Computed values

When one Au atom on unsupported 1H-MoS2 monolayer at 2% biaxial tensile strain with a closest pair of S vacancies split between the two faces (at the saddle point for penetration through the sheet) is calculated with r2SCAN+rVV10 (remark: the top is a crossing of two electronic states), the distance of the atom from the monolayer mid-plane is 1.11 Å, the atoms-in-molecules (AIM) charge on Au is -0.45 e, the Hirshfeld spin moment of Au is 0.09 μ_B, the total spin moment of the cell is 1 μ_B, the nearest-neighbor Au–Mo distance is 2.60 Å and the energy penalty for distorting the sheet is 3.36 eV.

When a magnesium atom occupying an aluminum lattice site in aluminum nitride (charge state -1, free-carrier scattering neglected, defect concentration 1 × 10²⁰ cm⁻³, directionally averaged) is calculated with PBEsol (partly with r2SCAN force constants) + T-matrix and Boltzmann transport (remark: the same calculation in r2SCAN missed its lab check on dopants that give free carriers; the defect's scattering is probably a little low), the κph at T = 200 K is 448 W m⁻¹ K⁻¹, the κph at T = 400 K is 174 W m⁻¹ K⁻¹ and the κph at T = 600 K is 109 W m⁻¹ K⁻¹.

When a Rh atom (bonded to 6 O) of gaseous tris(acetylacetonato)rhodium (Rh(acac)3) (single molecule in vacuum) is calculated with RPBE ΔSCF on r2SCAN+rVV10 geometries (remark: its lab check passed, but lacked some of these elements; its calibration, in a metal, may not carry over; less sure for a transition metal in a compound), the Rh 3d5/2 binding energy (referenced to the vacuum level, calibrated to one measured line) is 314.63 eV.

When a complex of a tungsten atom occupying a hafnium lattice site and a fluorine atom occupying an oxygen lattice site in ordered Hf0.5Zr0.5O2 (Pc) (atomically ordered alloy, global-minimum geometry for each charge state q) is calculated with r2SCAN (remark: not checked against measurements), the V_rel (q = 0) is 3.4 Å³.